According to r2SCAN, zirconium tungstate (ZrW2O8) in P-31c has a magnetic moment per atom of 0.00 μB/atom.
According to r2SCAN, TiTa3W9Ru2 in I4mm has a magnetic moment per atom of 0.00 μB/atom.
At the r²SCAN+rVV10 level, Mg2HgTe3 in P3m1 shows a magnetic moment per atom of 0.00 μB/atom.
According to r2SCAN, Ca5Ga6O14 in Cmc21 has a magnetic moment per atom of 0.00 μB/atom.
At the r2SCAN level, PtB in P63/mmc shows a magnetic moment per atom of 0.00 μB/atom.
At the r2SCAN level, Co4PtGa5 in R-3m shows a magnetic moment per atom of 0.16 μB/atom.
According to r²SCAN+rVV10, InAsS in P21/m has a magnetic moment per atom of 0.00 μB/atom.
According to HSEsol, cadmium silicon arsenide (CdSiAs2) in Pna21 has a magnetic moment per atom of 0.00 μB/atom.
At the r2SCAN level, Li3Ag4AuSi4P8 in P2 shows a magnetic moment per atom of 0.00 μB/atom.
At the rev-vdW-DF2 level, AuGe2 in Pbca shows a magnetic moment per atom of 0.00 μB/atom.
At the r²SCAN+D4 level, ScSbSe3 in Pnma shows a magnetic moment per atom of 0.00 μB/atom.
According to r2SCAN, ScTaIr2BiSb in I-4 has a magnetic moment per atom of 0.00 μB/atom.
According to r2SCAN, Rb2GaAlSn4 in Cc has a magnetic moment per atom of 0.00 μB/atom.
According to r2SCAN, PbHfO3 in R-3 has a magnetic moment per atom of 0.00 μB/atom.
At the r²SCAN+U level, Cs3MnO3 in P21/c shows a magnetic moment per atom of 0.00 μB/atom.
At the r²SCAN+rVV10 level, RhSn3F3 in R-3c shows a magnetic moment per atom of 0.00 μB/atom.
According to r²SCAN+rVV10, Mg2Zn2Te3I2 in I-4m2 has a magnetic moment per atom of 0.00 μB/atom.
According to r2SCAN, ZnAl3ZrN5 in R3m has a magnetic moment per atom of 0.00 μB/atom.
At the r2SCAN level, Ca2TiNbO6 in P21/c (remark: the magnetic order is undecided) shows a magnetic moment per atom of 0.00 μB/atom.
At the r2SCAN level, YRhGe in Pnma shows a magnetic moment per atom of 0.00 μB/atom.
At the r2SCAN level, Mg2Al7O in R-3m shows a magnetic moment per atom of 0.00 μB/atom.
At the HSE06 level, KScBr4 in P21/c shows a magnetic moment per atom of 0.00 μB/atom.
At the r²SCAN+rVV10 level, ZrRuTe in F-43m shows a magnetic moment per atom of 0.00 μB/atom.
At the r2SCAN level, V3SiN in Cmcm shows a magnetic moment per atom of 0.00 μB/atom.
According to r2SCAN, CaDy2Ta2WN6 in Cmcm (remark: 4f moments left out) has a magnetic moment per atom of 0.00 μB/atom.
According to r²SCAN+U, YCrGeO5 in Pbam has a magnetic moment per atom of 0.00 μB/atom.
At the r2SCAN level, Al3O3N in R-3m shows a magnetic moment per atom of 0.00 μB/atom.
At the r²SCAN+rVV10 level, half-Heusler HfOsTe shows a magnetic moment per atom of 0.00 μB/atom.
According to r²SCAN+rVV10, Rb2BaSnTe4 in I-42m has a magnetic moment per atom of 0.00 μB/atom.
At the r²SCAN+rVV10 level, CsAgSe in P4/nmm shows a magnetic moment per atom of 0.00 μB/atom.
According to r²SCAN+D4, Ag(C3H4N2)2(BF4) in P-1 has a magnetic moment per atom of 0.00 μB/atom.
At the r²SCANh level, MgNiO2 in R-3m shows a magnetic moment per atom of 0.00 μB/atom.